Computed values

Crystal & Case & Theory & Remark & Result \\
\hline
Si0.5Ge0.5(100)-(2×1) with its dimer atoms each bearing one Cl & etch step (*Si)SiCl3 + Cl(g) → *Si• + SiCl4(g) (Cl• breaking the last Si-Si back bond; once the site has reacted with 2 Cl2), initial bond lengths of one Si at the site: Si–Cl 2.05, 2.06 and 2.06 Å, Si–Si 2.46 Å, 1.22 nm² surface cell & rev-vdW-DF2//r2SCAN+rVV10 & not checked against measurements; includes the strain of a crowded layer; one random arrangement of the alloy; without the halogen atom's spin-orbit coupling & adsorption energy before reaction (negative if bound) -0.50 eV; reaction energy (from the separated reactants to the separated products) -3.80 eV; reaction energy (from the separated reactants to the adsorbed products, before desorption) -4.10 eV \\
α-cristobalite SiO2(101) with 4.9 single silanols per nm² & reaction O-Sb(OEt)2* + Se(SiMe3)2 → O-Sb(OEt)(Se(SiMe3))* + SiMe3(OEt) (ligand swap with a co-reactant; following O-H* + Sb(OEt)3 → O-Sb(OEt)2* + EtOH; the grafted Sb is bonded to one O of the surface), 1.63 nm² cell & r2SCAN+rVV10 & not checked against measurements & adsorption energy before reaction (negative if bound) -0.76 eV; reaction energy (from the separated reactants to the separated products) -0.75 eV; reaction energy (from the separated reactants to the adsorbed products, before desorption) -0.59 eV \\
(2×1)-reconstructed Si(100) surface with each dimer atom capped by a single Cl & etch step Cl2(g) → Cl (held as an anion, near the surface but with no covalent bond to it) + Cl (on the site's neighbour Si and the site's own Si), with the surface's Si-Si (the named bond) parted (the first reaction of Cl2 near the Si-Si back bond of (*Ge)(*Si)SiCl2; once the site has reacted with 1 Cl2; Ge in place of one of the site's Si neighbours), simulation cell of 1.18 nm² & HSE06-D3(BJ)//r2SCAN+rVV10 & not checked against measurements; includes the strain of a crowded layer & adsorption energy before reaction (negative if bound) -0.21 eV; reaction energy (from the separated reactants to the product) 0.48 eV \\
H-terminated Ge(111) with one H per top-layer Ge atom & etch step (*Ge)3GeCl + H2O(g) → (*Ge)2GeCl(OH) + *GeH (H2O breaking the Ge-Ge back bond), surface area of 1.25 nm² per cell & rev-vdW-DF2//r2SCAN+rVV10 & not checked against measurements & adsorption energy before reaction (negative if bound) -0.20 eV; reaction energy (from the separated reactants to the product) 0.83 eV \\
bare GaAs(110) & etch step *GaCl + Cl2(g) → *GaCl-Cl + Cl (on 1 As), where Cl is shared with Ga (Cl2 splitting its Cl-Cl bond; once the site has reacted with 1 Cl2), 1.35 nm² cell & RPBE//r2SCAN+rVV10 & not checked against measurements & adsorption energy before reaction (negative if bound) -0.03 eV; reaction energy (from the separated reactants to the product) -1.44 eV \\
amorphous Si3N4 with 4.3 F and 4.3 NH per nm² & etch step (*N)2(*NH)SiF + COF2(g) → (*N)2SiF2 + *NH(COF) (COF2 breaking the Si-N back bond (to *NH)), at the Si that starts bonded to F at 1.59, N at 1.69, N at 1.80 and N at 1.84 Å, whose 1.69 Å bond breaks, 1.16 nm² cell & r2SCAN+rVV10 & not checked against measurements; one patch of a glass that a learned potential made; one site of one small amorphous model; the surface is metastable, as it has a lower form & adsorption energy before reaction (negative if bound) -0.43 eV \\
H-covered diamond(110) & reaction CH3(g) + H* → CH4(g) (abstraction by a radical) at a surface C atom, 1.07 nm² cell & r2SCAN+rVV10 & not checked against measurements & adsorption energy before reaction (negative if bound) -0.14 eV; reaction energy (from the separated reactants to the separated products) -0.49 eV; reaction energy (from the separated reactants to the adsorbed products, before desorption) -0.65 eV; desorption energy of the gaseous product 0.16 eV \\
bare α-Al2O3(0001) & reaction GaEt3 → GaEt2* + Et* (dissociative adsorption), in-plane supercell area of 1.37 nm² & rev-vdW-DF2//r2SCAN+rVV10 & not checked against measurements & adsorption energy before reaction (negative if bound) -1.85 eV; reaction energy (from the separated reactants to the product) -2.15 eV; reaction energy (from the separated reactants to the product, at the best site found) -2.32 eV \\
adsorbate-free Re(0001) & reaction TiCl4 → TiCl3* + Cl* (dissociative adsorption), A = 1.05 nm² per surface cell & r2SCAN+rVV10 & not checked against measurements & adsorption energy before reaction (negative if bound) -3.17 eV; reaction energy (from the separated reactants to the product, at the best site found) -3.11 eV \\
hydroxylated (0001) surface of hexagonal La2O3 with 10.0 OH groups per nm² & reaction O-H* + LaCp3 → O-La(C5H5)2* + CpH (first ligand exchange), A = 1.20 nm² per surface cell & rev-vdW-DF2//r2SCAN+rVV10 & not checked against measurements & adsorption energy before reaction (negative if bound) -1.76 eV; reaction energy (from the separated reactants to the separated products) -0.80 eV; reaction energy (from the separated reactants to the separated products, at the best site found) -1.04 eV; reaction energy (from the separated reactants to the adsorbed products, before desorption) -1.33 eV; desorption energy of the gaseous product 0.53 eV \\